amorphous 3:1:1 indium-gallium-zinc oxide, O atom (neighbours In at 2.20 Å (which has 6 O), In at 2.22 Å (6 O), In at 2.23 Å (5 O), In at 2.28 Å (5 O); 2.51 Å from the defect) at interstitial H (charge -1; as H on metal; nearest metals In at 1.9 Å, In at 1.9 Å, Ga at 3.2 Å, Ga at 3.3 Å and Ga at 3.3 Å) by LAK on r2SCAN geometries (remark: such values missed their lab check; a learned potential made the glass; usually not the lowest form at this charge) → ¹⁷O QCC (C_Q) 2.05 MHz, η$_{Q}$ 0.59
In$_{2}$O$_{3}$ in the amorphous phase, In atom (with a share of the trapped electrons; neighbours O at 2.05, 2.13 and 2.23 Å; nearest metal In at 3.00 Å; 4.37 Å from the defect) at interstitial H (charge -1; as a hydroxyl; nearest metals In at 2.3 Å, In at 2.6 Å, In at 2.7 Å, In at 2.9 Å and In at 3.0 Å) by r2SCAN ΔSCF (remark: not checked against measurements; a learned potential made the glass; metals trap two of the electrons, and in HSE06 such forms are almost never as stable as charge +1; includes a lasting rearrangement of the glass; without the cell's charged background, about 0.2 eV higher per unit of positive charge) → indium 3d core-level binding energy minus its mean value in the film without defects 0.15 eV
adlayer of Al(CH$_{3}$) on Al/Cu-terminated θ-CuAl$_{2}$(101), periodic surface cell of 1.41 square nanometres by RPBE//rev-vdW-DF2 (remark: not checked against measurements) → E$_{f}$ per adsorbate at 0.7 nm⁻² (average, referenced to Al(s), CH$_{4}$(g) and H$_{2}$(g)) 0.39 eV, E$_{f}$ per adsorbate at 4.3 nm⁻² (average, referenced to Al(s), CH$_{4}$(g) and H$_{2}$(g)) 0.35 eV, E$_{f}$ per adsorbate at 5.7 nm⁻² (average, referenced to Al(s), CH$_{4}$(g) and H$_{2}$(g)) 0.41 eV, E$_{f}$ per adsorbate at 7.1 nm⁻² (average, referenced to Al(s), CH$_{4}$(g) and H$_{2}$(g)) 0.49 eV, E$_{f}$ per adsorbate at 8.5 nm⁻² (average, referenced to Al(s), CH$_{4}$(g) and H$_{2}$(g)) 0.64 eV, E$_{f}$ per adsorbate at 9.9 nm⁻² (average, referenced to Al(s), CH$_{4}$(g) and H$_{2}$(g)) 0.82 eV
reaction Ni(tmeda)Cl2* + SiCl3* → Ni(tmeda)Cl* + SiCl4* on Ni/Si-terminated NiSi(010) (axes b < a < c), tmeda: tetramethylethylenediamine by optB88-vdW//rev-vdW-DF2 (remark: this method puts whole depositions too far uphill) → Δ$_{r}$E for separately adsorbed species 0.50 eV